First-principles data

At the r2SCAN+rVV10 level, a surface Ru atom (bonded to 6 Al and 4 Ru, and to C of the adsorbate; 0.1 Å above the adsorbate-free surface's top heavy atom; one of 2 alike) beside intact adsorbed thiophene on clean RuAl(110) slab (coverage = 1.00/nm2) (remark: at best metastable, as a reacted form is lower) shows a smallest bond length d(Ru–Al) of 2.55 Å, a max. Ru-Al bond distance of 2.64 Å, a minimum Ru–Ru bond length of 2.93 Å, a max. Ru-Ru bond distance of 3.08 Å and a surface–adsorbate Ru–C bond length of 2.15 Å.